{"compound": "Cs6OBr3Cl", "space_group": "R-3c", "method": "PBEsol", "shear modulus (Hill average) [GPa]": 7.04, "Young's modulus (Hill average) [GPa]": 17.70, "elastic constant C11 [GPa]": 19.66, "elastic constant C12 [GPa]": 7.34, "elastic constant C13 [GPa]": 7.53, "elastic constant C33 [GPa]": 25.91}
{"compound": "IrCoGe2", "space_group": "P21", "method": "MACE-MPA-0 (machine-learned potential)", "shear modulus (Hill average) [GPa]": 53.98, "Young's modulus (Hill average) [GPa]": 141.3}